Calculated properties

| Crystal | Method | Remark | Result |
|---|---|---|---|
| Co–Fe–P metallic glass (72 at.% Co, 18 at.% Fe and 10 at.% P) | r²SCAN | a learned potential made the glass | mass density (ρ) 8.266 g/cm^3; mean coordination number ⟨r⟩ 12.6; average nearest-neighbor bond length 2.520 Å; energy of formation from the elements -0.0145 eV per atom |
| a-Zn0.44Sn0.34Mg0.22Ox | r²SCAN with HSE06's shift | a learned potential made the glass | RI at 633 nm 1.986 |
| Co–Fe–Si–B metallic glass (67 at.% Co, 5 at.% Fe, 12 at.% Si and 16 at.% B) | r²SCAN | a learned potential made the glass | mass density (ρ) 7.823 g/cm^3; mean coordination number ⟨r⟩ 12.1; average nearest-neighbor bond length 2.423 Å; energy of formation from the elements -0.0600 eV per atom |
| amorphous Al51B25Si24 oxynitride with 19% N | r²SCAN | a learned potential made the glass | static dielectric constant ε0 6.85 |
| a-Bi0.5Te0.5Ox | r²SCAN with HSE06's shift | a learned potential made the glass | calculated E_Tauc 3.45 eV; RI at 633 nm 2.291 |
| a-Al0.51Ti0.38Sr0.11Ox | r²SCAN+rVV10 | a learned potential made the glass | mass density (ρ) 3.617 g/cm^3; modulus of elasticity 123 GPa; cation coordination number (mean) 5.21; average nearest-neighbor bond length 1.984 Å; energy of formation from the elements -3.28 eV per atom |
| amorphous Ge31As18S41Se10 | r²SCAN with HSE06's shift | a learned potential made the glass; this method failed a lab check: Tauc gap, between like materials | calculated E_Tauc 1.44 eV |
| a-Zr0.7Al0.3Ox | r²SCAN with HSE06's shift | a learned potential made the glass | calculated E_Tauc 5.30 eV; RI at 633 nm 2.055 |